Simulation summary

NaRbBi2Te4 (space group C2) by r2SCAN -> hole effective mass (harmonic mean over directions) 2.027 mₑ
KNa2CdH5 (space group Immm) by PBEsol -> hole effective mass (harmonic mean over directions) 0.448 mₑ, isotropic shear modulus μ (Hill approximation) 15.75 GPa, Hill-averaged Young's modulus 39.86 GPa, polycrystalline Poisson's ratio ν (Hill average) 0.265, aggregate compressional wave velocity V_P 4.361 km/s
KRbSrZn2Se4 (space group Cm) by r2SCAN -> hole effective mass (harmonic mean over directions) 0.816 mₑ
Rb2PdF3I (space group Amm2) by optB88-vdW (remark: doubtful) -> hole effective mass (harmonic mean over directions) 0.915 mₑ
Y2AlInO6 (space group Cm) by r2SCAN (remark: doubtful) -> hole effective mass (harmonic mean over directions) 2.336 mₑ
Bi4S3OCl4 (space group P3m1) by rVV10 -> hole effective mass (harmonic mean over directions) 0.706 mₑ, isotropic shear modulus μ (Hill approximation) 12.36 GPa, Hill-averaged Young's modulus 32.08 GPa, C11 67.96 GPa, C12 25.74 GPa
Pb5SSe3Te (space group R3m) by HSE06 (remark: doubtful) -> hole effective mass (harmonic mean over directions) 0.141 mₑ
CaTa2O6 (space group C2/m) by PBEsol (remark: doubtful) -> hole effective mass (harmonic mean over directions) 1.340 mₑ
SrHSI (space group P63mc) by PBEsol (remark: doubtful) -> hole effective mass (harmonic mean over directions) 1.671 mₑ
CaSnBr4 (space group C2/m) by rVV10 -> hole effective mass (harmonic mean over directions) 0.657 mₑ, isotropic shear modulus μ (Hill approximation) 8.70 GPa, Hill-averaged Young's modulus 22.56 GPa, polycrystalline Poisson's ratio ν (Hill average) 0.297
AuAlS2 (space group P42/m) by r2SCAN -> hole effective mass (harmonic mean over directions) 0.904 mₑ
NaIn3P2Te2 (space group P-4m2) by v2-sregTM -> hole effective mass (harmonic mean over directions) 0.913 mₑ
Na2LiZr3Rh3Sn3 (space group Imm2) by SG4 (remark: doubtful) -> hole effective mass (harmonic mean over directions) 0.699 mₑ
HfZrS3Se (space group Pm) by TASK -> hole effective mass (harmonic mean over directions) 0.391 mₑ
Na4Ba3SrAs4 (space group P-43m) by r2SCAN -> hole effective mass (harmonic mean over directions) 1.177 mₑ, highest phonon frequency at q = 0 for the cell used in the calculation 170.2 cm-1, energy of mixing ΔE_mix (reference states: NaSrAs and NaBaAs, both in space group F-43m) 4.345 meV atom⁻¹
Li2MgCl4 (space group Cmmm) by r2SCAN (remark: doubtful) -> hole effective mass (harmonic mean over directions) 1.532 mₑ